Relaxed structures from a DFT study of one impact of a neutral 25 eV Ar atom on initially bare TiN(100), after 11.2 exchanges per nm² of N for 2 O; incident along the normal, aimed at a point 0.1 Å from the highest Ti atom, on a line that passes 0.10 Å from Ti at the top and 1.69 Å from O 0.4 Å above the top

They can include metastable forms, forms that only their symmetry keeps from distorting, and reference structures, such as a clean host or a free molecule. Many lattices were held, and may come from another functional. Learned potentials proposed many of the starting structures, and made any amorphous part.

A slab after an impact (48 N, 32 O and 64 Ti atoms), relaxed in r2SCAN with the first 32 atoms held:
144
Lattice="8.4487 8.4487 0 -8.4487 8.4487 0 0 0 22.5" pbc="T T F"
N 0 0 2
N -2.112 2.112 2
Ti 0 2.112 2
N 2.112 2.112 2
N -4.224 4.224 2
Ti -2.112 4.224 2
N 0 4.224 2
Ti 2.112 4.224 2
N 4.224 4.224 2
N -6.336 6.336 2
Ti -4.224 6.336 2
N -2.112 6.336 2
Ti 0 6.336 2
N 2.112 6.336 2
Ti 4.224 6.336 2
N 6.336 6.336 2
Ti -6.336 8.449 2
N -4.224 8.449 2
Ti -2.112 8.449 2
N 0 8.449 2
Ti 2.112 8.449 2
N 4.224 8.449 2
Ti 6.336 8.449 2
Ti -4.224 10.561 2
N -2.112 10.561 2
Ti 0 10.561 2
N 2.112 10.561 2
Ti 4.224 10.561 2
Ti -2.112 12.673 2
N 0 12.673 2
Ti 2.112 12.673 2
Ti 0 14.785 2
N -0.002 2.11 4.037
N -2.108 4.225 4.044
N 2.11 4.219 4.041
N -4.218 6.337 4.046
N 0.004 6.334 4.044
N 4.228 6.334 4.047
N -6.334 8.444 4.048
N 2.114 8.445 4.042
N 6.335 8.446 4.041
N -2.115 8.45 4.042
N -4.227 10.558 4.035
N -0.002 10.562 4.035
N 4.223 10.557 4.031
N -2.109 12.675 4.046
N 2.112 12.67 4.043
N 0.006 14.782 4.044
Ti -4.222 4.225 4.14
Ti -0.003 4.219 4.074
Ti -6.328 6.335 4.061
Ti -2.107 6.335 4.061
Ti 2.115 6.333 4.059
Ti -4.226 8.449 4.077
Ti -0.004 8.447 4.141
Ti 4.223 8.444 4.078
Ti -6.338 10.556 4.054
Ti -2.115 10.561 4.055
Ti 2.112 10.563 4.054
Ti 6.335 10.556 4.053
Ti -4.223 12.672 4.146
Ti -0.002 12.671 4.076
Ti -2.109 14.782 4.061
Ti -0.003 16.892 4.141
N 2.106 2.11 6.116
N -6.319 6.334 6.144
N -2.102 6.333 6.145
N 2.116 6.333 6.144
N 6.334 10.543 6.114
N -2.116 10.554 6.117
N 2.11 10.566 6.119
N -2.102 14.774 6.148
Ti -0.006 2.148 6.171
N -4.208 4.216 6.199
Ti -2.067 4.222 6.193
N 0.004 4.22 6.167
Ti 2.073 4.205 6.223
Ti 0.011 6.293 6.209
Ti -4.213 6.375 6.214
Ti 4.216 6.37 6.222
Ti -6.303 8.449 6.211
N -4.224 8.443 6.173
Ti 2.141 8.449 6.188
N 4.222 8.438 6.172
Ti 6.304 8.429 6.241
Ti -2.143 8.452 6.236
N 0.002 8.453 6.204
Ti -4.22 10.51 6.173
Ti 4.236 10.508 6.163
Ti -0.003 10.608 6.171
N -4.217 12.662 6.217
Ti -2.073 12.681 6.198
N 0.01 12.674 6.171
Ti 2.092 12.66 6.243
Ti 0.029 14.737 6.207
N 0.002 16.893 6.214
Ti -0.002 0.008 8.239
O 2.18 4.128 8.206
Ti -4.152 4.18 8.22
O -4.189 6.212 8.228
O 4.19 6.197 8.232
O 0.005 6.444 8.227
O 6.397 8.424 8.213
O -2.035 8.52 8.22
Ti 0.022 8.478 8.226
O 1.978 8.583 8.24
O -0.075 10.507 8.244
O -4.303 10.617 8.239
O 4.179 10.628 8.211
Ti -4.179 12.624 8.235
O 2.228 12.599 8.223
O 0.121 14.875 8.214
O -0.097 2.019 8.251
O -2.193 4.05 8.26
O -6.455 8.593 8.274
O -2.211 12.52 8.284
Ti -5.323 9.572 9.331
Ti 3.08 9.627 9.264
Ti -1.063 11.561 9.35
Ti -1.139 3.022 9.357
Ti 2.007 4.07 9.983
Ti 0.035 6.273 10.012
Ti -4.122 6.368 10.018
Ti 4.073 6.393 10.026
Ti 6.192 8.459 10.006
Ti -2.159 8.569 10.009
Ti 2.15 12.538 10.019
Ti 0.31 14.737 9.999
O 4.131 8.418 10.139
O -0.012 4.263 10.235
O -4.429 4.497 10.243
O 3.866 4.502 10.233
O -0.285 8.132 10.241
O -4.182 8.373 10.229
O 0.104 12.808 10.23
O -0.37 16.459 10.261
O 2.23 2.261 10.408
O 1.837 6.071 10.424
O -2.333 6.585 10.429
O 6.415 10.296 10.399
O -1.948 10.404 10.407
O 2.233 10.741 10.423
O 2.069 14.582 10.42
O 5.78 6.629 10.565
